Computed values

crystal & case & method & remark & result \\
\hline
ordinary Al–O bond near the interface between the Al2O3 film and the As-terminated GaAs(001) surface & 2.7 Å into the amorphous Al2O3 from interface 1, the upper As-terminated (001) face of GaAs against Al2O3, total charge 0, reaction: Al-O + H2 → Al-H + H-O & RPBE & one path at one site in one model; the bonds that change differ from those named; not checked against measurements & forward energy barrier 1.16 eV; reverse barrier 0.64 eV; energy change of the reaction (products minus reactants) 0.52 eV \\
amorphous ternary oxide containing indium and zinc in a mole ratio of 1 to 2 & defect-free & HSE06 on r2SCAN geometries & such values missed their lab check; a learned potential made the glass & mean size of the quadrupole coupling C_Q of ⁶⁷Zn, highest of 7 quenched samples 22.6 MHz; 1σ quench-to-quench scatter of the mean absolute C_Q of ⁶⁷Zn (7 quenched samples) 1.0 MHz \\